Simulation summary

## formation of CH2* and O* from HCHO* on the Mo(110) slab with EtCp preadsorbed at a surface density of 2.3 nm⁻², surface cell area 1.75 nm²
r2SCAN+rVV10//rev-vdW-DF2 results
remark: not checked against measurements
reaction energy with each species adsorbed separately: -1.69 eV

## amorphous In-Zn-O with In:Zn = 1:1, Zn atom (bonded to 4 O at 1.88 to 2.10 Å), quenched, defect-free, sample ID 7
r²SCAN results
remark: such values missed their lab check; a learned potential made the glass
⁶⁷Zn quadrupole coupling constant (C_Q): -21.9 MHz
quadrupolar asymmetry parameter η_Q: 0.27

## bare Ru(0001) surface, O atom (bonded to C and Si) of intact adsorbed (3-aminopropyl)triethoxysilane, at a coverage of 0.63/nm²
RPBE ΔSCF on r2SCAN+rVV10 geometries results
remark: its lab check passed, but had no case like this; the hole is probably overscreened in this small cell; a charge-transfer final state, so the main line may lie higher
E_B(O 1s) (E_F = 0, calibrated to one experimental line): 533.24 eV

## polar orthorhombic Hf0.5Zr0.5O2 (space group Pca2_1) with 3.12% of the cations replaced by Ge and 3.12% by Ce, σ = 0, Hf15Zr15GeCeO64 SQS (one configuration), monodomain, direction 1 = longest axis, direction 3 = +P defined from the fluorite structure
GGA-PBEsol results
remark: not checked against measurements
piezoelectric stress constant e33: -1.53 C/m2
piezoelectric stress constant e31: -1.68 C/m2
piezoelectric stress constant e32: -1.61 C/m2
piezoelectric stress constant e15: -0.25 C/m2
piezoelectric stress constant e24: 0.76 C/m2

## aqueous H2O2 + In(NH2)2(NH3)(NHIn(NH2)2(NH3)) reaction that gives In(NH2)2(NH3)(OOH) + In(NH2)3(NH3), non-ionized species at 1 mol·L⁻¹ in pure water, solvent not modeled explicitly
DLPNO-CCSD(T)/CBS//B3LYP-D4 plus ωB97M-V/SMD solvation results
remark: checked against only a few measurements
ΔG at 25 °C: -23.3 kJ/mol

## TiRuP (P-62m, #189)
TASK results
remark: not checked against measurements; the lattice has imaginary phonons at 295 K in one or more functionals
resistivity–mean free path product for transport along a, constant-λ approximation: 27.9 ×10⁻¹⁶ Ω m²
product of bulk resistivity and electron mean free path for current along c, with constant mean free path: 8.05 ×10⁻¹⁶ Ω m²
ρλ averaged over directions at constant λ: 15.3 ×10⁻¹⁶ Ω m²

## monolayer MoS2 + 8.6 H/nm² adsorbed, reaction 1/2 H2(g) → H(surface), 1.40 nm² surface cell
RPBE//r2SCAN+rVV10 results
remark: not checked against measurements; a rebuilt layer, which a real surface needn't reach; its electronic state is in doubt
coverage-averaged reaction energy, 0 → this coverage: 0.98 eV
mean ΔE_rxn from 5.7 nm⁻² up to this coverage: 0.73 eV

## bare GaAs(110), surface Ga atom (bonded to 3 As, and to N of the adsorbate; 0.3 Å below the adsorbate-free surface's top heavy atom; one of 2 alike) beside intact adsorbed Hf(NMe2)4, coverage 0.74 per nm²
HSE06 ΔSCF on r2SCAN+rVV10 geometries results
remark: its lab check passed, but had no case like this; its calibration, in a metal, may not carry over
Ga 2p3/2 core-level binding energy (CLBE, from the surface's pre-adsorption vacuum level, aligned to one measured peak): 1121.86 eV

## substitutional Ga on the Ta site in amorphous Ir45Ta55, sample mean, one value per site
r²SCAN results
remark: a learned potential made the glass
Ga Bader charge: -0.05 e
volume enclosed by the zero-flux surfaces around Ga: 13.2 Å³
magnetic moment of the gallium atom, m(Ga): 0 Bohr magnetons
nearest-neighbor distance of Ga: 2.58 Å

## interstitial oxygen close to the interface between HfO2 and GaN(0001), 0.3 Å into the GaN from interface 1, the Ga face, (0001), of GaN against HfO2, bonded to 1 Ga + 1 N at charge 0, bonded to 1 Ga + 2 Hf at charge -2
HSE results
remark: one site in one model; a metastable level; the defect moves or rebonds away from this site; its depth differs with its charge; this method missed its lab check
trap energy E_T − E_v in GaN band-edge reference, vertical transition -1 → -2: 1.71 eV
energy gained by relaxing the defect in charge state -2 from the geometry of charge state -1: 1.18 eV
configuration-coordinate difference ΔQ between the -1 and -2 charge states: 4.2 amu^½ Å

## ordered Mg0.5Zn0.5O (Pmc21, #26), substitutional Cr on the Mg site, ordered alloy
DD-RSH-CAM results
minimum Cr–O interatomic distance in charge state +2: 1.76 Å
off-centre displacement of the Cr atom at charge +2: 0.01 Å
minimum Cr–O interatomic distance in charge state +1: 1.88 Å
off-centre displacement of the Cr atom at charge +1: 0.06 Å
minimum Cr–O interatomic distance in charge state 0: 1.98 Å
off-centre displacement of the Cr atom at charge 0: 0.02 Å

## bare (010) face of beta-phase Ga2O3, reaction GaCl3(CH3CN)2* + 3 H* (on O) → Ga vacancy holding 3 H + GaCl3(CH3CN)2(g) at a top Ga atom (originally bonded to 3 O), 1.37 nm² surface cell
RPBE//r2SCAN+rVV10 results
remark: not checked against measurements; a state may be metastable; the surface is metastable, as it has a lower form
E_des(etch product): 0.75 eV

## ordered Ga0.5Al0.5Sb (P-4m2, #115), substitutional P on the Ga site, ordered alloy
HSE results
minimum P–Sb interatomic distance in charge state +2: 2.60 Å
off-centre displacement of the P atom at charge +2: 0.01 Å

## Si(111), with one OH on each top Si atom, after replacing 5.2 OH per nm² by F, reaction OH(surface) + HF(g) → F(surface) + H2O(g), 1.15 nm² cell
HSE06//r2SCAN+rVV10 results
remark: r2SCAN+rVV10 missed its lab check on metals
coverage-averaged reaction energy, 0 → this coverage: -0.33 eV
mean ΔE_rxn from 2.6 nm⁻² up to this coverage: -0.32 eV

## clean Ge(001)-2x1, reaction AlCl3(g) → AlCl2* + Cl* (dissociative adsorption; the two halves go to the two atoms of one dimer) at whichever two nearby dimer atoms give the lowest path (bare Ge and bare Ge), 2.56 nm² surface cell
r2SCAN+rVV10 results
remark: the saddle may be that of another motion
zero-point energy correction to the activation energy from the adsorbed state: -0.01 eV
ZPE correction to the transition state energy, referenced to the separated reactants: 0.02 eV

## sphalerite zinc selenide, substitutional P on the Se site, N↑ − N↓ equivalent to 1 μB at q = 0 and 0 μB at q = -1
DD-r2SCAN results
remark: such values missed their lab check
effective phonon energy at charge 0, 0/-1 configuration coordinate: 15 meV
structural relaxation energy of the q = -1 state from the atomic positions of the q = 0 state: 0.43 eV
dimensionless Huang–Rhys coupling constant S for the defect relaxing in charge state -1 from its charge 0 geometry: 18
effective phonon energy at charge -1, 0/-1 configuration coordinate: 24 meV
full width at half maximum of the emission band at 0 K for electron capture at charge 0: 0.25 eV

## wurtzite-structure GaN containing 25 at.% zinc and 25 at.% tin relative to total cations, fully relaxed, single Ga24Zn12Sn12N48 SQS
r²SCAN results
remark: not checked against measurements; the gap is narrow, which makes responses unsure
basal-plane static dielectric constant at fixed strain: 12.05
low-frequency dielectric constant for E ∥ c, clamped cell: 13.40

## ZB indium phosphide, pair made of substitutional Si on the In site and substitutional C on the P site, q = 0, C3v
HSE06 at r2SCAN's lattice results
remark: further local modes may be missing
bond length r(Si–C) at the defect centre (64-site cell, one-point Brillouin-zone sampling): 1.898 Å

## SiC (F-43m), Be on Si's site at the Si core of the Lomer edge dislocation, Burgers vector 1/2⟨110⟩, line along ⟨110⟩, glide plane (001), core structure: 5/7 ring, one defect per 12.3 Å of line
HSE06 on r2SCAN geometries results
remark: the same calculation in r2SCAN missed its lab check in Si; may be much too strong, as the cell's other dislocations add to the shear; the crystal between the cell's cores is strongly sheared
defect–dislocation binding energy at E_F = E_V + 0.34 eV, positive for attraction: 2.41 eV
defect–dislocation binding energy at E_F = E_V + 2.18 eV, positive for attraction: 0.86 eV

## Ga vacancy near the HfO2/GaAs(110) interface, depth 3.3 Å in GaAs from interface 2, the lower (110) GaAs face in contact with HfO2, bonded to 4 As
HISS results
remark: one site in one model; a metastable level in HSE06; the defect moves or rebonds away from this site; the same calculation in HSE06 missed its lab check
(+1/0) charge transition level above the VBM of GaAs: 1.03 eV

## Rh(acac)(CO)2 adsorbed on Rh(111) precovered with 7.6 CO per nm², 1.57 nm² cell, acac: acetylacetonate
optB88-vdW//rev-vdW-DF2 results
remark: the same calculation in rev-vdW-DF2 missed its lab check on clean surfaces
adsorption energy ΔE_ads (exothermic negative): -2.55 eV
ΔE_ads relative to the clean surface (positive = weaker adsorption): 0.73 eV

## Ir (Fm-3m), solute W on the (111) surface, unreconstructed, with the B step (close-packed, with a triangular microfacet), on the vicinal (332) surface with terraces 12.5 Å wide, one W per 8.1 Å of step, relative to W in place of a top-layer Ir atom in the terrace's middle
GGA-PBEsol results
remark: not checked against measurements
relative energy of the solute on a step-edge Ir lattice site: 0.06 eV
site energy for substitution of a top-layer Ir atom at the foot of the step: -0.44 eV
site energy as a step-attached adatom (extra Ir atom referenced to the bulk): 1.16 eV
energy of the terrace adatom site, with the extra Ir atom at its bulk chemical potential: 2.26 eV

## one H atom on free-standing monolayer h-BN with a four-atom hole (one N and its three neighbours) whose 6 rim atoms each carry one H
HSE06-D3(BJ) on r2SCAN+rVV10 geometries results
remark: r2SCAN+rVV10 missed the one such barrier measured; changing places with one of the sheet's atoms may be far easier; partly strain, at r2SCAN+rVV10's lattice constant
sheet-crossing barrier E_b referenced to the landing site: 0.18 eV
ΔE from the free atom to the saddle point for through-sheet diffusion: 0.15 eV
transition-state energy for crossing the sheet vs. ½ H2: 2.41 eV
energy at the highest point of the path through the sheet, relative to an adatom on the pristine sheet: 0.17 eV

## amorphous In-Ga-O with In:Ga = 1:2, Ga atom (neighbours O at 1.86, 1.91, 1.93 and 1.97 Å; nearest metal In at 3.08 Å; 2.0 Å from the defect) at an O vacancy (charge +1; the missing O was bonded to 1 In and 2 Ga; nearest metals Ga at 2.0 Å, In at 2.0 Å, Ga at 2.5 Å, Ga at 3.0 Å and Ga at 3.4 Å)
LAK on r2SCAN geometries results
remark: a learned potential made the glass; this form is never the stable one in HSE06
local s spin magnetization inside the PAW sphere: 0.013 electrons
p-electron spin moment of the atom within its PAW sphere: 0.014 electrons
net spin of d character in the atom's projector augmented-wave sphere: 0.007 electrons